Calculated properties

Within an independent-particle absorption spectrum (r2SCAN, shifted to HSE06's gap), monoclinic Si$_3$F$_{10}$ in No. 4 is found to have a theoretical absorption onset relative to the band gap of 0.05 eV, a birefringence at 589 nm of 0.025 and a n at 589 nm of 1.30.
LaMgZnNbN4 in P1 was studied in an independent-particle absorption spectrum (r2SCAN, shifted to HSE06's gap), where its theoretical absorption onset relative to the band gap equals 0.54 eV, its birefringence at 589 nm equals 0.035 and its n at 589 nm equals 2.64.
Within an independent-particle absorption spectrum (r2SCAN, shifted to HSE06's gap), Be4Si11H21 in P-1 is found to have a theoretical absorption onset relative to the band gap of 0.25 eV, a birefringence at 589 nm of 0.507 and a n at 589 nm of 2.14.
tetragonal barium tungsten sulfide BaWS$_4$ in No. 88 (gap: G0W0, wavelength: 589, thickness: 500) was studied in an independent-particle absorption spectrum (r2SCAN, shifted to G0W0's gap), where its theoretical absorption onset relative to the band gap equals 0.09 eV, its n at 589 nm equals 2.55 and its birefringence at 589 nm equals 0.027.
orthorhombic YInSiO$_4$ in No. 62 was studied in an independent-particle absorption spectrum (r2SCAN, shifted to HSE06's gap), where its theoretical absorption onset relative to the band gap equals 0.00 eV, its birefringence at 589 nm equals 0.946 and its n at 589 nm equals 2.52.
Within an independent-particle absorption spectrum (r2SCAN, shifted to HSE06's gap), trigonal rubidium magnesium titanium bromide Rb$_3$MgTiBr$_9$ in No. 162 is found to have a theoretical absorption onset relative to the band gap of 0.11 eV, a birefringence at 589 nm of 0.014 and a n at 589 nm of 2.02.
monoclinic K$_4$Pr$_2$Se$_2$S$_5$ in No. 3 (gap: HSE06, wavelength: 589, thickness: 500) was studied in an independent-particle absorption spectrum (r2SCAN, shifted to HSE06's gap) (remark: 4f levels left out), where its theoretical absorption onset relative to the band gap equals 0.24 eV, its n at 589 nm equals 2.41 and its birefringence at 589 nm equals 0.734.
CsGaSnS4 in P2/c was studied in an independent-particle absorption spectrum (r2SCAN+rVV10, shifted to HSE06's gap), where its theoretical absorption onset relative to the band gap equals 0.37 eV, its birefringence at 589 nm equals 0.035 and its n at 589 nm equals 2.17.
Within an independent-particle absorption spectrum (r2SCAN+rVV10, shifted to HSE06's gap), orthorhombic InS in No. 58 is found to have a theoretical absorption onset relative to the band gap of 0.62 eV, a birefringence at 589 nm of 0.609 and a n at 589 nm of 3.22.
Within an independent-particle absorption spectrum (r2SCAN, shifted to HSE06's gap), trigonal indium tungsten oxide In$_2$WO$_4$ in No. 164 is found to have a theoretical absorption onset relative to the band gap of 0.47 eV, a birefringence at 589 nm of 0.156 and a n at 589 nm of 2.29.
Ge11S14 in Amm2 was studied in an independent-particle absorption spectrum (r2SCAN+D4, shifted to HSE06's gap), where its theoretical absorption onset relative to the band gap equals 0.16 eV, its birefringence at 589 nm equals 0.114 and its n at 589 nm equals 2.58.
triclinic manganese niobium oxide Mn$_3$NbO$_8$ in No. 1 (gap: HSE06, wavelength: 163, thickness: 500) was studied in an independent-particle absorption spectrum (r2SCAN, shifted to HSE06's gap), where its theoretical absorption onset relative to the band gap equals 0.45 eV, its n at 163 nm equals 1.84 and its birefringence at 163 nm equals 0.171.
Within r2SCAN+U, TbCuO3 in Pnma (remark: 4f levels left out) is found to have a theoretical absorption onset relative to the band gap of 0.16 eV, a birefringence at 589 nm of 0.212 and a n at 589 nm of 2.20.
GaGeSe in R-3m was studied in an independent-particle absorption spectrum (r2SCAN+D4, shifted to HSE06's gap), where its theoretical absorption onset relative to the band gap equals 0.14 eV, its birefringence at 589 nm equals 0.014 and its n at 589 nm equals 3.35.
Within an independent-particle absorption spectrum (r2SCAN, shifted to HSE06's gap), hexagonal potassium niobium oxide KNbO$_2$ in No. 194 is found to have a theoretical absorption onset relative to the band gap of 0.40 eV, a birefringence at 589 nm of 1.357 and a n at 589 nm of 3.15.
tetragonal CdZnSi$_2$As$_4$ in No. 82 was studied in an independent-particle absorption spectrum (r2SCAN, shifted to HSE06's gap), where its theoretical absorption onset relative to the band gap equals 0.13 eV, its birefringence at 589 nm equals 0.055 and its n at 589 nm equals 3.81.
trigonal MgH$_2$Te$_2$ in No. 164 was studied in an independent-particle absorption spectrum (r2SCAN+rVV10, shifted to HSE06's gap), where its theoretical absorption onset relative to the band gap equals 0.20 eV, its birefringence at 589 nm equals 0.035 and its n at 589 nm equals 2.42.
Within an independent-particle absorption spectrum (r2SCAN, shifted to G0W0's gap), tetragonal AlSbO$_4$ in No. 109 is found to have a theoretical absorption onset relative to the band gap of 0.73 eV, a birefringence at 589 nm of 0.081 and a n at 589 nm of 1.83.
triclinic yttrium tungsten oxide Y$_2$W$_3$O$_{12}$ in No. 2 (gap: HSE06, wavelength: 420, thickness: 500) was studied in an independent-particle absorption spectrum (r2SCAN, shifted to HSE06's gap), where its theoretical absorption onset relative to the band gap equals 0.13 eV, its n at 420 nm equals 1.91 and its birefringence at 420 nm equals 0.063.
tetragonal Ba$_2$PrAsS$_2$ in No. 139 was studied in an independent-particle absorption spectrum (r2SCAN+rVV10, shifted to HSE06's gap) (remark: 4f levels left out), where its theoretical absorption onset relative to the band gap equals 0.06 eV, its birefringence at 589 nm equals 0.175 and its n at 589 nm equals 2.75.
Within an independent-particle absorption spectrum (r2SCAN, shifted to HSE06's gap), trigonal zinc gallium selenide ZnGa$_4$Se$_5$ in No. 156 is found to have a theoretical absorption onset relative to the band gap of 0.14 eV, a birefringence at 589 nm of 0.343 and a n at 589 nm of 3.13.
Within an independent-particle absorption spectrum (r2SCAN, shifted to HSE06's gap), cubic B$_3$N$_2$ in No. 220 is found to have a theoretical absorption onset relative to the band gap of 0.25 eV, a birefringence at 589 nm of 0.000 and a n at 589 nm of 2.27.
Within an independent-particle absorption spectrum (r2SCAN+rVV10, shifted to HSE06's gap), triclinic LiCu$_4$B$_9$C$_{12}$N$_9$I$_5$ in No. 1 (gap: HSE06, wavelength: 589, thickness: 500) is found to have a theoretical absorption onset relative to the band gap of 0.00 eV, a n at 589 nm of 2.14 and a birefringence at 589 nm of 0.289.
Within an independent-particle absorption spectrum (r2SCAN, shifted to HSE06's gap), orthorhombic potassium indium selenide KIn$_3$Se$_3$ in No. 58 is found to have a theoretical absorption onset relative to the band gap of 0.07 eV, a birefringence at 589 nm of 0.411 and a n at 589 nm of 3.44.
Within r2SCAN+U, TiVO3 in R3c is found to have a theoretical absorption onset relative to the band gap of 0.33 eV, a birefringence at 589 nm of 0.230 and a n at 589 nm of 1.73.
trigonal Zn$_3$Si$_4$H$_4$Br$_6$ in No. 164 was studied in an independent-particle absorption spectrum (r2SCAN+rVV10, shifted to HSE06's gap), where its theoretical absorption onset relative to the band gap equals 1.13 eV, its birefringence at 589 nm equals 0.339 and its n at 589 nm equals 2.27.
Within r2SCAN meta-GGA, LaAgTi2O6 in Cmmm (gap: own, wavelength: 589, thickness: 500) is found to have a theoretical absorption onset relative to the band gap of 0.04 eV, a theoretical Kane energy at the minimum direct band gap of 0.34 eV, a n at 589 nm of 2.50 and a birefringence at 589 nm of 0.024.
orthorhombic sodium copper antimonide Na$_5$CuSb$_2$ in No. 51 was studied in an independent-particle absorption spectrum (r2SCAN, shifted to HSE06's gap), where its theoretical absorption onset relative to the band gap equals 0.13 eV, its birefringence at 589 nm equals 0.651 and its n at 589 nm equals 3.64.
Within an independent-particle absorption spectrum (r2SCAN+rVV10, shifted to HSE06's gap), hexagonal aluminum niobium oxide Al$_3$NbO$_6$ in No. 194 is found to have a theoretical absorption onset relative to the band gap of 0.34 eV, a birefringence at 589 nm of 0.787 and a n at 589 nm of 2.46.
Within an independent-particle absorption spectrum (r2SCAN, shifted to HSE06's gap), tetragonal lead titanium oxide Pb$_2$TiO$_4$ in No. 135 is found to have a theoretical absorption onset relative to the band gap of 0.36 eV, a birefringence at 589 nm of 0.036 and a n at 589 nm of 2.52.
Within an independent-particle absorption spectrum (r2SCAN, shifted to HSE06's gap), Ba4ZrO6 in R-3c is found to have a theoretical absorption onset relative to the band gap of 0.21 eV, a birefringence at 589 nm of 0.036 and a n at 589 nm of 2.01.
orthorhombic potassium barium uranium oxide K$_4$BaU$_3$O$_{12}$ in No. 42 was studied in an independent-particle absorption spectrum (r2SCAN+rVV10, shifted to HSE06's gap), where its theoretical absorption onset relative to the band gap equals 0.72 eV, its birefringence at 589 nm equals 0.023 and its n at 589 nm equals 1.90.